Computed values

At the r2SCAN level, ordered In0.5Ga0.5P0.5As0.25Sb0.25 (P-4, No. 81) (superlattice with a 2 + 2 repeat) shows a hole eff. mass (directional harmonic avg.) of 0.125 m_0. According to r2SCAN, the Ti-W-Mn-Co compound Ti2W4MnCo (P21/m, No. 11) (superlattice with a 2 + 2 repeat) (remark: doubtful: it includes the strain energy of another functional's geometry) has a ΔEf of -0.03 eV per atom.